Q: What does RPBE//rev-vdW-DF2 give for a rhodium silicide(011) slab (#62) (outer planes as cut: Rh2/Rh2/Si2/Si2 at depths of 0.0/0.3/1.0/2.1 Å, axes: 5.6 × 3.1 × 6.4 Å) (remark: not checked against measurements)?
A: The electron work function is 4.46 eV.

Q: What does DFT (r2SCAN) give for an O atom (bonded to 2 In, 1 Ga and 1 Zn; 2.90 Å from the defect) at an O vacancy (charge 0; the missing O was bonded to 2 In and 1 Ga; nearest metals Ga at 1.6 Å, In at 1.9 Å, In at 2.6 Å, Zn at 2.7 Å and Zn at 2.9 Å) in a-InGaZnO (In:Ga:Zn = 2:1:1) (remark: not checked against measurements; a learned potential made the glass; with the core hole its sign may differ)?
A: The initial-state oxygen 1s core-electron binding energy minus its mean value in the film without defects is 0.68 eV and the initial-state oxygen 1s core-electron binding energy minus that of the same atom without the defect is 0.14 eV.

Task: estimate the hybrid DFT (HSE06) result for O on N's site next to a vacancy of N in wurtzite AlN (P63mc) (charge +1, spin 1/2, about Cs symmetry).
Answer: net unpaired spin on all aluminum atoms combined 0.70 electrons, net unpaired spin on all nitrogen atoms combined 0.22 electrons and net unpaired spin on all oxygen atoms combined 0.07 electrons

Q: What does r2SCAN+rVV10 give for a zero-bias (short-circuit) FE-Hf₀.₅Zr₀.₅O₂(001) (Pca2_1) capacitor with two VO₂-terminated SrVO₃(001) contacts (8 cation planes thick, ordered alloy, cubic perovskite SrVO3 strained to fit the film, abrupt single-domain model, polarization counted from cubic fluorite) (remark: not checked against measurements; the electrode is strained by up to 6.8%; an electrode reconstructed; sensitive to spin)?
A: The internal electric field along the film normal (positive along the polarization) is 0.3 MV/cm.

Task: estimate the r2SCAN with semicore states result for an O atom (bonded to 1 In and 3 Zn at 1.93 to 2.19 Å) in a-InGaZnO (In:Ga:Zn = 5:1:6) (defect-free, melt-quenched sample 1) (remark: such values missed their lab check; a learned potential made the glass).
Answer: ¹⁷O quadrupole coupling constant (C_Q) -2.41 MHz

Task: estimate the ωB97M-V//PBE0-D3(BJ) result for the gas-phase reaction Cd(OiPr)2 → Cd(OH)(OiPr) + propene (remark: not checked against measurements).
Answer: single-step enthalpy barrier at 298 K 249.7 kJ mol⁻¹, single-step Gibbs free energy barrier at 298 K and 1 bar 245 kJ mol⁻¹, single-step Gibbs free energy barrier at 500 K and 1 bar 242 kJ mol⁻¹ and single-step Gibbs free energy barrier at 700 K and 1 bar 239 kJ mol⁻¹

Q: What does PBEsol + transition-state theory with r2SCAN vibrations give for the Si vacancy on Ru/Si-terminated CsCl-type RuSi(211) (ideal cut) (remark: the same calculation in r2SCAN missed its lab check on pure metals' adatoms; this ideal face wouldn't be stable in equilibrium)?
A: The lg D_defect (D in cm²/s, 300 °C, ⊥ [011̄]) is -22.9, the log10 of the surface diffusion coefficient for mass transport times layer thickness, δD_s in cm³/s, at 100 °C across [011̄] for the stoichiometric crystal is -69.4, the log10 of the surface diffusion coefficient for mass transport times layer thickness, δD_s in cm³/s, at 300 °C across [011̄] for the stoichiometric crystal is -48.4 and the log10 of the surface diffusion coefficient for mass transport times layer thickness, δD_s in cm³/s, at 400 °C across [011̄] for the stoichiometric crystal is -42.6.

Task: estimate the RPBE//r2SCAN+rVV10 result for initially bare Ge(100), with buckled dimers (p(2×2)), after adsorbing 12.5 F per nm² (1.28 nm² cell) (remark: a rebuilt layer, which a real surface needn't reach; r2SCAN+rVV10 missed its lab check on level shifts).
Answer: vacuum-level shift ΔE_vac from the unmodified surface, with the slab-interior potential as reference 2.48 eV